Computed values

When benzaldehyde adsorbed on bare θ-TaN(0001), ending in Ta (molecular adsorption, coverage 1.12 nm⁻²) is calculated with rev-vdW-DF2 (remark: the surface is metastable, as it has a lower form), the min. d(O–Ta), adsorbate O to surface Ta is 1.99 Å.